Computed values

formula  space group  system  theory  result
NaAg2ScCl6  R-3  -  AM05  ε∞ (isotropic average) 3.738; polarization-averaged long-wavelength refractive index 1.933; ne − no 0.017
InAl3As4  P-43m  -1.6% uniaxial strain along [001]  r²SCAN  average volume per atom 24.0 Å³/atom